First-principles data

Gd3O6Y (Ia-3, no. 206)
functional: r2SCAN, Reuss's bound at 300 K
Reuss bulk modulus at 300 K by r2SCAN: 138.4 GPa

MgO8RaSi2Sr2 (P-3m1, no. 164)
functional: r2SCAN, Reuss's bound at 300 K
Reuss bulk modulus at 300 K by r2SCAN: 102.7 GPa

Pd2Sn (Pnma, no. 62)
functional: r2SCAN, Reuss's bound at 300 K
Reuss bulk modulus at 300 K by r2SCAN: 130.4 GPa

O8Sr6Zr (Fm-3m, no. 225)
functional: r2SCAN, Reuss's bound at 300 K
Reuss bulk modulus at 300 K by r2SCAN: 88.7 GPa